Simulation summary

aminated monoclinic HfO2(001), with 3.8 bridging NH2 and 3.8 bridging OH per nm², surface Hf atom (bonded to 5 O and N, and to F of the adsorbate; 1.3 Å below the adsorbate-free surface's top heavy atom) beside reacted NF3 (split into F2N (on N) and F (on Hf)), coverage 0.95 per nm²
functional: HSE06 ΔSCF on r²SCAN+rVV10 geometries
remark: its lab check passed, but had no case like this; the surface is metastable, as it has a lower form; its calibration, in a metal, may not carry over; other products may be lower; less sure for a transition metal in a compound
EB(Hf 4f7/2) (adsorbate-free surface E_vac = 0, calibrated to one experimental line): 20.90 eV